First-principles data

compound & space group & system & theory & remark & result & lab value \\
\hline
PbBi$_2$S$_4$ & R-3m, rhombohedral & - & r2SCAN+rVV10 & - & density 6.84 g/cm³; energy above competing phases 27 meV/atom; cohesive energy 3.42 eV/atom & PbBi2S4 (galenabismuthite, Pnma): density = 7.04 g/cm³ (298 K, specific gravity) \\
La$_5$Os$_2$Si$_2$Sb$_2$O$_3$Br & P4/nmm, tetragonal & - & r2SCAN+rVV10 & - & shear modulus 35 GPa; Young's modulus 92 GPa & - \\
LaMg$_8$ & I4/mmm, tetragonal & (411) facet & r2SCAN & - & work function 3.38 eV & - \\
defect chalcopyrite CdAl$_2$Te$_4$ & I-4, tetragonal & (101) facet & r2SCAN+rVV10 & may be polar & surface energy 0.50 J/m² & - \\